Q: What does DFT-PBEsol give for the band of the C-H stretch of CH2 bonded to C and N (the lower in wavenumber of 2 such; one mode per cell) at the reacting site before the step O-Hf(NEtMe)(OH)2* + H2O → O-Hf(OH)3* + HNEtMe (earlier: Hf(NEtMe)4 binds at O-H and loses NEtMe as HNEtMe, then H2O replaces the grafted group's NEtMe with OH, releasing HNEtMe (twice)) on low-cristobalite SiO$_{2}$(101) (single-silanol coverage: 4.9 nm⁻²) (1.6 nm² surface cell) (remark: not checked against measurements; rough, from few k-points)?
A: The absolute IR intensity A per cell (E ∥ surface, both directions summed) is 8.8 km/mol.

Task: estimate the HSE06-D3(BJ) result for the band of the bend of CH bonded to two C and Ru (mixed with the C-C stretch of CH bonded to two C and Ru; the highest in wavenumber of 4 such; 2 modes per cell) at the reacting site after the step N-H* + RuCp2 → N-Ru(C5H5)* + CpH on β-Si$_{3}$N$_{4}$(0001) with NH$_{2}$ and NH coverages of 6.0 and 6.0 nm⁻² (1.5 nm² surface cell) (remark: not checked against measurements; the product may have lower forms).
Answer: infrared intensity I$_{⊥}$ (per cell, field perpendicular to the surface plane) 0.8 km/mol

Task: estimate the LC-ωPBE-D3(BJ)/SMD//B3LYP-D4 with no outer waters result for the aqueous conversion of [Ta(C2O4)2(OH)2(H2O)]⁻ (pentagonal bipyramidal, singlet, ligand bound by 4 carboxyl O) to [Ta(C2HO4)(C2O4)(OH)3]⁻ (octahedral, singlet, ligand bound by 3 carboxyl O, protonated at carboxyl O) (balanced by liquid water; ligand, in any protonation state: oxalate) (remark: not checked against measurements).
Answer: change in standard Gibbs free energy at 25 °C 11.9 kJ mol⁻¹

Task: estimate the DFT-r2SCAN result for an interstitial O$_{2}$ in amorphous InGaZnO_x (In:Ga:Zn = 2:1:3) (at a site beside a void where it rests at charge 0 as a triplet O2 molecule, with O bonded to Zn at 2.36 Å, Zn at 2.43 Å, and O bonded to Zn at 2.20 Å, Fermi level at the conduction band minimum, against O2 gas) (remark: a learned potential made the glass; not checked against measurements, and a related check on crystals missed; without dispersion; one site in one model).
Answer: defect formation energy, q = -1 1.18 eV

Task: estimate the r2SCAN on HSE06 geometries result for a silicon–oxygen divacancy in zircon-type ZrSiO$_{4}$ (charge -1, spin 1/2, about C1 symmetry, nucleus: Zr with 8 O at 2.07 to 2.28 Å, 2.07 Å from the atom with the most spin) (remark: this charge is never the stable one; the isotropic part is numerically unsure by about 3 MHz; the isotropic part lacks core polarization; in a test radical the isotropic part was over 25% off the all-electron value).
Answer: ⁹¹Zr isotropic hyperfine coupling constant 2.49 MHz

Q: What does transition-state theory on rev-vdW-DF2 on r2SCAN+rVV10 geometries give for one H$_{2}$O molecule on free-standing monolayer h-BN with a four-atom pore (one N and its three nearest neighbours) whose 6 edge atoms are each terminated by one H (remark: not checked against measurements; rough, by a factor of ten or more; no tunnelling)?
A: The per-pore rate of crossing the membrane barrier as log₁₀(r/s⁻¹), from the free gas at 25 °C and 1 bar is -6.1 and the per-pore rate of crossing the membrane barrier as log₁₀(r/s⁻¹), from the free gas at 400 °C and 1 bar is -0.2.

Task: estimate the RPBE on r2SCAN geometries result for $\mathrm{V_{Al}}$ migration in gold dialuminide (AuAl$_{2}$) (No. 225) (host-atom diffusion) (remark: not checked against measurements; activation energies built on it missed their lab check).
Answer: migration barrier in all three dimensions 0.86 eV

Q: What does transition-state theory with Eckart tunneling on ωB97M-V//ωB97X-D3(BJ) give for the vapor-phase conversion of CuI and N$_{2}$O to CuOI and N$_{2}$ via oxygen transfer (remark: this method missed its lab check on rates; spin-contaminated; a lower saddle may exist; needs a change of spin, so may be far slower; a far lower saddle may exist)?
A: The log10(k$_{∞}$/k$_{coll}$) at 100 °C on the singlet surface is -18.8, the log10(k$_{∞}$/k$_{coll}$) at 200 °C on the singlet surface is -15.5, the log10(k$_{∞}$/k$_{coll}$) at 300 °C on the singlet surface is -13.2 and the log10(k$_{∞}$/k$_{coll}$) at 400 °C on the singlet surface is -11.6.

Q: What does r2SCAN+rVV10//rev-vdW-DF2 give for IrF$_{6}$* → IrF$_{5}$* + F* on Ir(211) already carrying 3.7 × 10¹⁴ Al adatoms/cm² (supercell area of 1.09 nm²) (remark: the same calculation in rev-vdW-DF2 missed its lab check on clean surfaces' barriers; the surface itself rearranges; the clean surface was searched harder than the layer; the clean surface's value is doubtful; it binds differently on the clean surface)?
A: The E$_{TS}$(covered) − E$_{TS}$(clean), both relative to the gas phase is -2.68 eV.

Task: estimate the r2SCAN+rVV10 result for a surface Ta atom (bonded to 10 Ta, and to 2 C and Hf of the adsorbate; 0.1 Å above the adsorbate-free surface's top heavy atom) beside intact adsorbed HfCp(NMe2)3 on clean (110) surface of tantalum (areal coverage of 0.81 per square nanometer) (remark: partly dissociated, with a bond stretched by over 18%).
Answer: shortest Ta–Ta bond 2.80 Å, maximum bond distance r$_{max}$(Ta–Ta) 3.37 Å, distance from Ta to the nearest C atom of the adsorbate 2.43 Å, maximum Ta–C bond distance to the adsorbate 2.45 Å and Ta(surface)-Hf(adsorbate) bond distance 3.01 Å

Q: What does HSE06 ΔSCF on r2SCAN geometries give for a defect pair of sulfur at the oxygen position and chlorine at the oxygen position in beta-gallium sesquioxide (No. 12) (charge +1, on the O site with 3 Ga at 1.84 to 1.94 Å, atom: Cl with 3 Ga at 2.26 to 2.47 Å and 3 O at 2.82 to 2.91 Å, part of the defect) (remark: such values missed their lab check, which had only other elements)?
A: The ΔE$_{B}$(Cl 2p) relative to Cl_O (q = +1) is -0.08 eV.

Task: estimate the HSE06 on r2SCAN geometries result for a Ga atom (bonded to 4 O; 1.88 Å from the defect) at an O vacancy (charge +2; the missing O was bonded to 1 In and 2 Ga; nearest metals Ga at 1.9 Å, In at 2.2 Å, Ga at 2.3 Å, Ga at 3.2 Å and Ga at 3.3 Å) in indium gallium oxide (amorphous, 1 In per 5 Ga) (remark: such values missed their lab check; a learned potential made the glass).
Answer: ⁷¹Ga quadrupolar coupling constant C_Q 33.6 MHz

Task: estimate the DFT-HSE06 result for a defect pair of an oxygen-site vacancy and strontium at the lanthanum position in A-lanthanum sesquioxide (charge 0, spin 1/2, on the O site with 6 La at a mean 2.73 Å, about Cs symmetry, nucleus: La with 6 O at 2.30 to 2.71 Å, 4.12 Å from the atom with the most spin, mean of 2 alike).
Answer: integrated spin magnetization in the atom's Voronoi volume 0.118 electrons, s contribution to the site's PAW-sphere spin magnetisation 0.003 electrons, N$_{p}$↑ − N$_{p}$↓ in the atom's PAW sphere 0.009 electrons, d-orbital spin population in the atom's PAW sphere 0.014 electrons and f component of the site's PAW-sphere spin magnetisation 0.005 electrons

Task: estimate the DD-r2SCAN result for a defect pair of silicon at the gallium position and iron at the gallium position in hexagonal gallium mononitride (lowest-energy configuration for each charge state) (remark: not checked against measurements).
Answer: lowest eigenvalue of the elastic dipole tensor in charge state 0 (positive for lattice expansion) -4.6 eV, P$_{2}$ (q = 0), elastic dipole tensor eigenvalue with P$_{1}$ ≤ P$_{2}$ ≤ P$_{3}$ (positive for expansion) -3.7 eV and maximum eigenvalue of the elastic dipole tensor P$_{ij}$ for q = 0 (positive = expansive) -1.4 eV

Q: What does r2SCAN-D4//ωB97X-D3(BJ) give for the gas-phase protolysis Ir(acac)(cod) + (CH3)2NNH2 → Ir(CH3N(CH3)NH)(cod) + Hacac (Hacac: acetylacetone (enol), acac: acetylacetonate, cod: 1,5-cyclooctadiene) (remark: the same calculation in ωB97M-V missed its lab check on activation energies; the saddle lies below the separated products)?
A: The activation enthalpy ΔH‡ at 298 K for the singlet pathway from isolated reactants is 57.3 kJ mol⁻¹.

Task: estimate the RPBE ΔSCF on r2SCAN+rVV10 geometries result for a surface Al atom (bonded to 7 Al, and to Cl of the adsorbate; 0.3 Å above the adsorbate-free surface's top heavy atom; one of 2 alike) beside intact adsorbed Si2Cl6 on bare Al(111) (coverage 0.91 per nm²) (remark: its lab check passed, but had no case like this; partly dissociated, with a bond stretched by over 18%; at best metastable, as a reacted form is lower).
Answer: Al 2p3/2 binding energy (referenced to the Fermi level, calibrated to one measured line) 73.09 eV and ΔE$_{B}$(Al 2p3/2) relative to the substrate line 0.45 eV